[rev-vdW-DF2] 2-atom Ta cluster on clean beta-phase Si3N4(0001), lowest-energy isomer identified, without surface reaction (remark: the same calculation in r2SCAN+rVV10 missed its lab check; the intact adatom is only metastable; the surface is metastable, as it has a lower form; the flat form isn't level): binding energy per atom against isolated adatoms (positive if bound) = -0.67 eV, energy to detach one atom as an isolated adatom = -1.35 eV